Simulation summary

According to r²SCAN, Ir2MoGe3 (space group Pmc21) has a reflectivity (450 nm) of 42 %, a reflectivity (550 nm) of 44 %, a reflectivity (633 nm) of 46 % and a reflectivity (650 nm) of 47 %.
At the r²SCAN level, SrWN3 (space group C2/m) shows a C11 of 108 GPa, a C12 of 80.2 GPa, a C13 of 63.0 GPa, a C22 of 229 GPa, a C23 of 100 GPa and a C33 of 179 GPa.
According to r²SCAN, Y5BSe4 (space group I4/m) has a reflectivity (450 nm) of 24 %, a reflectivity (550 nm) of 21 %, a reflectivity (633 nm) of 29 % and a reflectivity (650 nm) of 30 %.
At the r²SCAN+rVV10 level, HgPu2Br6 (space group C2/m) shows an energy separation to the next valence band of the same spin of 0.04 eV.
According to r²SCAN+rVV10, Au2Ba6NS (space group P21/c) has a N(EF) of 0.71 per eV per atom.
At the r²SCAN level, RuCo2ScC (space group P4/mmm) shows a shear modulus of elasticity of 110 GPa, a Young's modulus of 280 GPa, a Poisson ratio (ν) of 0.27, a volumetric mass density of 7.72 g cm⁻³, a bulk modulus of 203 GPa and an elastic anisotropy (universal index) of 0.26.
At the r²SCAN level, Fe3Sc2Si (space group R-3m) shows a net spin moment of 0.00 μ_B/atom.
According to r²SCAN+rVV10, GeTeSe (space group P21/m) has a Ge-4s N(EF) per eV per Ge atom of 0.008, a Ge-4p N(EF) per eV per Ge atom of 0.014, a Te-5s N(EF) per eV per Te atom of 0.002, a Te-5p N(EF) per eV per Te atom of 0.038 and a Se-4p N(EF) per eV per Se atom of 0.018.
At the r²SCAN level, AlSc6Te2 (space group P-62m) shows a net spin moment of 0.17 μ_B/atom.
At the r²SCAN level, BiCuMg (space group P63mc) shows a ρλ along the worst axis of 37.7 ×10⁻¹⁶ Ω m².
At the r²SCAN level, VNi4Pt4 (space group I4/mmm) shows a DOS at the Fermi level (SOC included) of 0.78 per eV per atom and a cohesive energy per atom with spin-orbit coupling (SOC) of 5.11 eV atom⁻¹.
At the r²SCAN+U level, CuZnCoF6 (space group C2/c) shows a conduction-band effective mass of 7.00 m₀.
According to r²SCAN+rVV10, Sn2HgMgAs4 (space group I-4) has a distance between the nearest magnesium and arsenic atoms of 2.60 angstrom, a distance between the nearest tin and arsenic atoms of 2.61 angstrom and a distance between the nearest mercury and arsenic atoms of 2.65 angstrom.
According to r²SCAN, Zn2Pd5Si (space group Pbam) has a V/N of 14.1 Å3/atom.
According to r²SCAN+rVV10, PuBr3 (plutonium tribromide) (space group C2/m) has a VBM offset between the two spin channels of 1.09 eV and an energy separation between the spin-up and spin-down conduction band minima of 1.72 eV.
According to r²SCAN+rVV10, C6H16F2N2O6SU (space group P-1) has a C24 of 1.6 GPa, a C25 of -1.3 GPa, a C26 of 7.3 GPa, a C34 of -4.9 GPa, a C35 of 3.9 GPa and a C36 of -0.4 GPa.